Simulation summary

* CdPt$_2$Sr$_2$ (Immm): r2SCAN DOS at the Fermi level (SOC included) 0.45 per eV per atom
* Au$_3$PdCa$_4$ (I4/mmm): r2SCAN DOS at the Fermi level (SOC included) 0.59 per eV per atom
* ZrHf$_2$C$_3$ (Pnma): r2SCAN DOS at the Fermi level (SOC included) 0.12 per eV per atom, SOC-corrected cohesive energy 7.80 eV/atom
* Ga$_2$Pt$_4$NiMg (P4/mmm): r2SCAN DOS at the Fermi level (SOC included) 0.21 per eV per atom
* Zr5AuIn4 (P4/mmm): r2SCAN DOS at the Fermi level (SOC included) 0.56 per eV per atom
* Mo3Rh3Pt2 (Pmmm): r2SCAN DOS at the Fermi level (SOC included) 0.77 per eV per atom
* Mn$_{12}$Yb$_2$P$_7$ (P$\bar{6}$): r2SCAN DOS at the Fermi level (SOC included) 0.67 per eV per atom
* Au$_{12}$Ag$_5$Ba$_2$ (R$\bar{3}$m): r2SCAN DOS at the Fermi level (SOC included) 0.24 per eV per atom
* SnAg$_3$Te$_3$ (R$\bar{3}$): r²SCAN+rVV10 DOS at the Fermi level (SOC included) 0.27 per eV per atom
* PtNi$_2$Zr (Cmcm): r2SCAN DOS at the Fermi level (SOC included) 0.26 per eV per atom, SOC-corrected cohesive energy 5.67 eV/atom
* TiNp$_3$Li$_4$S$_8$ (R$\bar{3}$m): r2SCAN DOS at the Fermi level (SOC included) 0.19 per eV per atom
* SnAlV$_4$C$_2$ (P$\bar{6}$m2): r2SCAN DOS at the Fermi level (SOC included) 0.51 per eV per atom